K2ScSi4O10F (I4/m), electrons; r2SCAN + spin-orbit coupling; Seebeck coefficient at 600 K and a carrier concentration of 1e+18 cm⁻³: -504 μV/K; Seebeck coefficient at 600 K and a carrier concentration of 1e+19 cm⁻³: -308 μV/K; Seebeck coefficient at 600 K and a carrier concentration of 1e+20 cm⁻³: -132 μV/K; Seebeck coefficient at 600 K and a carrier concentration of 1e+21 cm⁻³: -53 μV/K
Zn2SiO4-I, holes; r2SCAN + spin-orbit coupling (remark: The holes are so heavy that they may hop rather than move in bands, which the calculation assumes); Seebeck coefficient at 600 K and a carrier concentration of 1e+18 cm⁻³: 780 μV/K; Seebeck coefficient at 600 K and a carrier concentration of 1e+19 cm⁻³: 582 μV/K; Seebeck coefficient at 600 K and a carrier concentration of 1e+20 cm⁻³: 385 μV/K; Seebeck coefficient at 600 K and a carrier concentration of 1e+21 cm⁻³: 197 μV/K
BiPtSbO6 (P-31c), holes; HSE06 + spin-orbit coupling; Seebeck coefficient at 600 K and a carrier concentration of 1e+18 cm⁻³: 727 μV/K; Seebeck coefficient at 600 K and a carrier concentration of 1e+19 cm⁻³: 529 μV/K; Seebeck coefficient at 600 K and a carrier concentration of 1e+20 cm⁻³: 330 μV/K; Seebeck coefficient at 600 K and a carrier concentration of 1e+21 cm⁻³: 130 μV/K
monoclinic Y2WO6, electrons; r2SCAN + spin-orbit coupling (remark: The electrons are so heavy that they may hop rather than move in bands, which the calculation assumes); Seebeck coefficient at 600 K and a carrier concentration of 1e+18 cm⁻³: -808 μV/K; Seebeck coefficient at 600 K and a carrier concentration of 1e+19 cm⁻³: -609 μV/K; Seebeck coefficient at 600 K and a carrier concentration of 1e+20 cm⁻³: -410 μV/K; Seebeck coefficient at 600 K and a carrier concentration of 1e+21 cm⁻³: -210 μV/K
monoclinic fergusonite-type HoNbO4, electrons; hybrid DFT (HSE06); Seebeck coefficient at 600 K and a carrier concentration of 1e+18 cm⁻³: -758 μV/K; Seebeck coefficient at 600 K and a carrier concentration of 1e+19 cm⁻³: -560 μV/K; Seebeck coefficient at 600 K and a carrier concentration of 1e+20 cm⁻³: -363 μV/K; Seebeck coefficient at 600 K and a carrier concentration of 1e+21 cm⁻³: -177 μV/K
beta-ZnB4O7, holes; r2SCAN + spin-orbit coupling; Seebeck coefficient at 600 K and a carrier concentration of 1e+18 cm⁻³: 696 μV/K; Seebeck coefficient at 600 K and a carrier concentration of 1e+19 cm⁻³: 498 μV/K; Seebeck coefficient at 600 K and a carrier concentration of 1e+20 cm⁻³: 302 μV/K; Seebeck coefficient at 600 K and a carrier concentration of 1e+21 cm⁻³: 126 μV/K
ordered CdSn0.5Si0.5As2 (I-4), electrons; r2SCAN + spin-orbit coupling (remark: The undoped crystal's own electrons and holes change the coefficient by 10 μV/K or more up to 10¹⁸ per cm³ at 900 K, and the second set's often at heavier doping and lower temperature too. Those values hang on the gap, and on giving electrons and holes the same relaxation time. r2SCAN usually makes a gap too narrow. HSE06 gives these bands a gap of 0.89 eV); Seebeck coefficient at 600 K and a carrier concentration of 1e+18 cm⁻³: -219 μV/K; Seebeck coefficient at 600 K and a carrier concentration of 1e+19 cm⁻³: -85 μV/K
SrMgH4 (Cmc21), holes; HSE06 + spin-orbit coupling; Seebeck coefficient at 600 K and a carrier concentration of 1e+18 cm⁻³: 580 μV/K; Seebeck coefficient at 600 K and a carrier concentration of 1e+19 cm⁻³: 383 μV/K; Seebeck coefficient at 600 K and a carrier concentration of 1e+20 cm⁻³: 205 μV/K; Seebeck coefficient at 600 K and a carrier concentration of 1e+21 cm⁻³: 93 μV/K